We ran rev-vdW-DF2//r2SCAN+rVV10 on the ligand transfer F* + Si(CH3)4 → CH3* + SiF(CH3)3, which hands CH3 to a top Al atom (originally bonded to 5 F) on α-AlF3(01-12), 5c site (surface area of 1.92 nm² per cell) (remark: not checked against measurements) and found that its adsorption energy before reaction (negative if bound) is -0.74 eV, its reaction energy (from the separated reactants to the separated products) is 1.14 eV, its reaction energy (from the separated reactants to the adsorbed products, before desorption) is -0.39 eV and its desorption energy of the gaseous product is 1.54 eV.
When N at the hcp Ru Σ13 (31-40)[0001] symmetric tilt boundary (solute coverage of one atom per 0.83 nm²) is calculated with DFT (PBEsol) (remark: the same calculation in r2SCAN missed its lab check), the segregation energy from an interstitial site in bulk Ru (negative if bound) (most stable site) is -1.57 eV.